Computed values

Formula, Symmetry, System, Theory, Result
orthorhombic YCrO3, -, -, r2SCAN meta-GGA, average volume per atom 11 Å^3/atom
SnGe2O6, C2/c, germanium-on-tin antisite defect (GeSn), the study of a defect in DD-RSH-CAM (with r2SCAN's lattice and size correction), donor ionisation energy EC − ED calculated with DD-RSH-CAM 4.31 eV; deepest defect level from the nearest band edge (DD-RSH-CAM) 2.34 eV
WN2 (tungsten nitride), P6_422, (20-21) face, r2SCAN meta-GGA, E_surf 1.4 J/m^2
InIr2O6 (indium iridium oxide), P2_1/m, interstitial iron atom (Fe_i), r2SCAN meta-GGA, lattice volume expansion due to a single iron interstitial 9.5 Å³; change in the cell's net magnetic moment due to a single iron interstitial 5.58 Bohr magnetons